Calculated properties

crystal	space group	theory	largest phonon DOS gap [1/cm]
CdAl4P4Se	R3m	DFT (r2SCAN)	14
Ta9NbO25	I-4	DFT (r2SCAN)	8